First-principles data

DFT-LDA predicts that SiSn [Pnnm] has a calculated lowest direct band-gap energy E_dir of 0.172 eV.
DD-r²SCANH predicts that B3 BeS (ε_biax = -2% in the (111) plane) has a calculated electronic band gap of 4.5 eV. In the lab, unstrained BeS (F-43m) shows a band gap of 5.5 eV.
GGA-PBEsol predicts that calcium manganese fluoride (CaMnF₆) [R3̄] (uniaxial [0001] strain of -1.5%) has a largest local magnetic moment (spin contribution) of 2.477 μ_B, an E_strained − E_unstrained of 0.352 meV per atom and a uniaxial stress (tension positive) of -0.360 GPa.
MACE-MPA-0 (machine-learned potential) predicts that V₃Ta₂CN₄ [P3m1] (remark: without LO-TO splitting) has a highest-frequency Γ mode without LO–TO splitting of 490 cm-1.
r2SCAN meta-GGA gives Tl₃CuSb₂Te₂ [P4̄m2] a DOS near E_F (about ±0.2 eV) of 0.122 states/eV per atom.
r2SCAN meta-GGA gives lead cadmium sulfide (Pb₆CdS₇) [I4/mmm] a m_h* (harmonic average over directions) of 0.249 m0.
r2SCAN meta-GGA predicts that Ga₃B₂P₅ [Imm2] (same cell size and shape as Ga₃B₂As₅) has a mean distance to the closest neighbouring atom of 2.194 Å and a d_avg (P site to first-shell neighbours) of 2.236 Å.
HSE06+D3(BJ) gives Bi₂Sb₂S₂Te₃Se [Cm] an electron effective mass m* of 0.18 m0.
v2-sregTM gives SrYAu₂Ga₂ intermetallic [P3̄m1] a DOS near E_F (about ±0.2 eV) of 0.496 states/eV per atom.
r²SCAN+D3(BJ)-ATM gives stannite CdCu₂GeTe₄ (uniaxial [001] strain of +1.6%) an E_strained − E_unstrained of 0.854 meV per atom and a uniaxial stress (tension positive) of 0.621 GPa.
DFT-LDA gives magnesium platinum zinc germanide (Mg₃PtZn₃Ge₂) [P6̄2m] a volume of 16 Å³ per atom.
PET-MAD-S 1.6 (machine-learned potential) gives In₄AsPBi₂ [I4̄] (ε_biax = +1.5% in the (001) plane) (remark: without LO-TO splitting) a highest-frequency Γ mode without LO–TO splitting of 282 cm-1.
r²SCAN+D3(BJ) predicts that Bi3SbS3Te3 [Pm] (-2.4% uniaxial strain along [010]) has an E_strained − E_unstrained of 3.879 meV per atom and a uniaxial stress (tension positive) of -1.730 GPa.
PBEsol+DMFT gives Ni3PtN [Pm-3m] a largest long-lived d-shell local moment in the paramagnetic state of 0.206 μ_B, a maximum short-time (τ = 0) d-shell moment of 1.091 μ_B and a mass enhancement m*/m of 1.539.
GGA-PBEsol gives Ag₅Ba₂AsSe₅S [Cm] (remark: without LO-TO splitting) a highest-frequency Γ mode without LO–TO splitting of 254 cm-1.
r2SCAN meta-GGA predicts that Ni₄Y₂Ge₂SbAs [Amm2] has a formation energy from the elements of -0.7 eV/atom.